Calculated properties

Task: estimate the SCAN result for B2 cobalt aluminide.
Answer: volume per atom 11.1 Å³ per atom

Q: What does DFT (PBEsol) give for MgZnCd2O4 (Cmc21) (-2.4% biaxial strain in the (010) plane)?
A: The volume per atom is 13.6 Å³ per atom.

Task: estimate the MACE-MPA-0 (machine-learned potential) result for rhombohedral Co3Cu3Sn2 (R-3m).
Answer: volume per atom 13.5 Å³ per atom

Q: What does GFN1-xTB (tight binding) give for rhombohedral GaAl4As4Sb (R3m) (-2.4% biaxial strain in the (0001) plane)?
A: The volume per atom is 22.2 Å³ per atom.